Simulation summary

## Hf4SnS8 (R-3m)
r²SCAN results
V/N: 23.8 A^3/atom

## Er2YbS4 (Pnma)
r²SCAN results
average net Bader charge per Er atom: 1.95 e
average net Bader charge per Yb atom: 1.61 e
average net Bader charge per S atom: -1.38 e

## Sm2Pd2Pb (P4/mbm)
r²SCAN results
R at λ = 450 nm: 52 %
R at λ = 550 nm: 46 %
R at λ = 633 nm: 48 %
R at λ = 650 nm: 49 %

## CsLiPaS3 (Cmcm)
r2SCAN+rVV10 shifted to the HSE06 gap results
index of refraction for a-polarized light (589 nm): 2.27
b-axis refractive index at 589 nm: 2.08
refractive index for 589 nm light polarised parallel to the c-axis: 2.22

## CsLaBeSe3 (Cmcm)
r2SCAN+rVV10 results
Be–Se nearest-neighbor distance: 2.21 angstrom
La–Se nearest-neighbor distance: 2.94 angstrom
Cs–Se nearest-neighbor distance: 3.62 angstrom

## Ac6PuO12 (R-3)
r2SCAN+U results
V/N: 18.2 A^3/atom

## Rb2LiNiCl6 (P-3m1)
r2SCAN+U+rVV10 results
principal component of the electric field gradient at the rubidium site: 2.40 ×10²¹ V/m²
EFG asymmetry parameter η at the Rb site: 0.00
absolute value of the nuclear quadrupole coupling constant of rubidium: 7.74 MHz
maximum rubidium nuclear quadrupole resonance (NQR) frequency: 3.87 MHz
principal component of the electric field gradient at the lithium site: 0.04 ×10²¹ V/m²
principal component of the electric field gradient at the nickel site: 0.05 ×10²¹ V/m²

## CaAu2 (P63/mmc)
r²SCAN results
shear modulus: 12.6 GPa
Young's modulus (Y): 35.7 GPa
Poisson's ratio σ: 0.41
density ρ: 10.6 g/cm³
bulk modulus of elasticity: 60.6 GPa
universal anisotropy index A^U: 5.2